Q: What does PBEsol give for GeSc2S4 [Cccm] (remark: doubtful: it relaxed to a cell whose proportions differ from the given one's by over 8%)?
A: The directional harmonic mean hole mass ⟨1/m_h*⟩⁻¹ is 0.382 mₑ and the total energy with respect to the I-4m2-ordered phase is 11.33 meV/atom.